formula  symmetry  system  method  remark  result
rhombohedral AlLaO$_3$  -  point defect As$_{\mathrm{i}}$  r²SCAN with HSE06 band edges  a lower state may be missing; the guest may have taken a host atom's site; not converged with the cell's size; r2SCAN misplaces the host's 4f levels; the host's gap may be too narrow  trap level E$_t$ − E$_v$ (-/3-) 4.29 eV; trap depth E$_c$ − E$_t$ (-/3-) 1.03 eV
α-cristobalite SiO2(101) with 4.9 single silanols per nm²  -  Ti atom (in C12H21O5Ti; bonded to 2 O and 3 C, and to O of the surface) of the adsorbed product of the step O-Ti(C5Me5)(OMe)2* + O3 → O-Ti(OMe)2(C5Me5O3)* (earlier: Ti(C5Me5)(OMe)3 binds at O-H and loses OMe as MeOH), coverage 0.61 per nm²  r²SCAN ΔSCF on r²SCAN+rVV10 geometries  its lab check passed, but had no case like this; its calibration, in a metal, may not carry over; the product may have lower forms; less sure for a transition metal in a compound  Ti 2p3/2 core-level binding energy (CLBE, from the surface's pre-adsorption vacuum level, aligned to one measured peak) 462.37 eV
Mo  Im-3m  Cl-Cl pair (Cl on Mo's site), 108-site supercell  r2SCAN meta-GGA  this method missed its lab check on indium's pairs in Cu and Ag; the two sharing one site, which wasn't tried, may be lower  binding energy (most stable structure identified, positive for attraction and negative for repulsion) 1.095 eV
4H-SiC (0001) surface with the remaining sites H-covered  -  reaction PH3(g) → PH2* + H* (dissociative adsorption) at two neighbouring top atoms (bare Si and bare Si), lateral cell area of 0.98 nm²  RPBE//r²SCAN+rVV10  r2SCAN+rVV10 missed its lab check on barriers; a spin crossing wasn't calculated; its electronic state is in doubt  relative energy of the transition state (zero = separated reactants) -0.39 eV
gas-phase dissociative electron attachment e⁻ + AlMe2(OtBu) → AlMe2⁻ + OtBu  -  -  CCSD(T)//ωB97X-D3(BJ)  not checked against measurements  E$_{th}$ (thermochemical, 0 K) 4.21 eV
a shorted capacitor of tetragonal (P4mm) BaTiO3 (001) on SrO-ended SrRuO3(001) and under Ag(001)  -  17 cation planes thick, ending in TiO2, cubic perovskite SrRuO3 and fcc Ag strained to fit the film, abrupt single-domain model, polarized away from the top interface  TASK on r²SCAN+rVV10 geometries  not checked against measurements; sensitive to spin; carriers spilled into the film in r2SCAN+rVV10, so barriers and fields reflect a pinned band edge, not the interface  internal electric field along the film normal (positive along the polarization) 0.7 MV/cm
InGaZnO$_4$ in non-crystalline form  -  reaction Ga-O + CH3OH → Ga-OCH3 + H-O of one molecule with one Ga-O bond, at one 1.86 Å bond picked as typical, with the attacked Ga bonded to 5 O, and the leaving O to 2 Ga, 1 In and 1 Zn at angles of 91°, 100° and 158° to the bond, with the molecule beside it, before it reacts  r²SCAN+rVV10  a learned potential made the glass; other bonds change too  q$_{Bader}$(attacked Ga) 1.97 e; Bader effective charge of the departing O atom -1.27 e; partial charge (Bader) on the molecule's O -1.24 e; partial charge (Bader) on the transferred H 0.65 e
P substituting for O in free-standing monolayer BiOCl  -  -  rev-vdW-DF2  such values missed their lab check  trap level E$_t$ − E$_v$ (+/-) 1.79 eV; trap depth E$_c$ − E$_t$ (+/-) 0.96 eV; (+1/-1) charge transition level relative to the vacuum level -5.87 eV
BAs (F-43m) at 6.25% C occupancy of the As site (2.3×10²¹ C atoms per cm³)  -  periodic dopants in charge state q = 0, undoped lattice parameters from r2SCAN, w/o SOC  HSE06 on r²SCAN geometries  not checked against measurements  dopant scattering strength for holes 0.52 eV from the band edge at scattering vector 0.93 Å⁻¹, as rms matrix element times cell volume 31 eV Å³
bixbyite In$_2$O$_3$  No. 206  point defect Cr$_{\mathrm{In}}$, charge +2, spin 1/2, on the In site with 6 O at a mean 2.19 Å, about C2 symmetry, nucleus: In with 6 O at 2.16 to 2.33 Å, 3.73 Å from the atom with the most spin, mean of 2 alike  r²SCAN on HSE06 geometries  -  quadrupolar coupling constant C$_Q$ of ¹¹⁵In 171 MHz; spin density integrated over the atom's Voronoi cell 0.001 electrons
bilayer of GaSe-type GaInS2 (S-In-Ga-S from the bottom) on ZrS2 in AbC AccA stacking  -  stacking written from the bottom layer up, anion sites capitalized, lattice mismatch fully accommodated by strain  r²SCAN+rVV10  not checked against measurements  calculated E$_g$ 1.41 eV
amorphous Si2N2O with 1.7 NH2, 3.4 OH and 3.4 NH per nm²  -  etch step (*N)(*O)2Si(NH2) + HF(g) + H2O(g) → (*N)(*O)SiF(NH2) + *OH + H2O(g) (HF breaking the Si-O back bond, with H2O as the proton's relay), at the Si that starts bonded to O at 1.63, O at 1.64, N at 1.71 and N at 1.72 Å, whose 1.63 Å bond breaks, 1.18 nm² cell  transition-state theory on rev-vdW-DF2//r²SCAN+rVV10  r2SCAN+rVV10 missed its lab check on barriers; a higher saddle may lie on the way; a lower path may exist; its edge-sharing tetrahedra may be unusually reactive; one patch of a glass that a learned potential made; one site of one small amorphous model; the products lie above the transition state; the surface is metastable, as it has a lower form  common logarithm of the rate coefficient in s⁻¹ for crossing the barrier from the adsorbed state at 25 °C -4.5; common logarithm of the rate coefficient in s⁻¹ for crossing the barrier from the adsorbed state at 250 °C 2.6; common logarithm of the rate coefficient in s⁻¹ for crossing the barrier from the adsorbed state at 600 °C 6.3
regular Ge-Ge bond near the GeO$_2$/Ge(001) interface with an N atom added  -  in the germanium, 1.1 Å away from interface 1  HSE06 hybrid DFT  one site in one model; a nearby site is lower; a lower state of another sort isn't counted; not checked against measurements  E$_{bind}$ (isolated N atom reference, E$_F$ = E$_{CBM}$(Ge), > 0 if bound) 3.62 eV
V_O–N complex near the Al$_2$O$_3$/Al$_{0.25}$Ga$_{0.75}$N(0001) interface  -  Al$_{0.25}$Ga$_{0.75}$N(000-1)/a-Al$_2$O$_3$, N face, interface 2, distance 1.1 Å into a-Al$_2$O$_3$  r2SCAN meta-GGA  one site in one model; the defect moves or rebonds away from this site; not checked against measurements  dissociation energy for release of a free N atom, defect charge q = +1 in both initial and final states 5.36 eV; dissociation energy for release of a free N atom, defect charge q = 0 in both initial and final states 6.16 eV; dissociation energy for release of a free N atom, defect charge q = -1 in both initial and final states 7.83 eV; N binding energy relative to the gas-phase atom (positive when bound, E$_F$ midway between the VBM and CBM of Al$_{0.25}$Ga$_{0.75}$N) 6.16 eV; energy gain on capture of a neutral N atom from vacuum (Fermi level at the Al$_{0.25}$Ga$_{0.75}$N conduction-band minimum, positive if exothermic) 7.41 eV
amorphous In-Ga oxide (In:Ga = 1:5)  -  O atom (bonded to 3 In and 1 Ga at 1.88 to 2.44 Å), defect-free, quenched sample 7  LAK on r²SCAN geometries  such values missed their lab check; a learned potential made the glass  ¹⁷O quadrupolar coupling constant C_Q 3.06 MHz
TiSi$_2$  No. 63  vacancy-mediated migration of Cd, on the Si site, paired with a V_Si, axes a < c < b, rich limits from the pure elements or spontaneous vacancy formation, competing phases ignored  PBEsol on r²SCAN geometries  the same calculation in r2SCAN missed its lab check; diffusion in real samples may be far faster  Ti-rich activation energy for diffusion via equilibrium vacancies 0.77 eV; Si-rich activation energy for diffusion via equilibrium vacancies 1.78 eV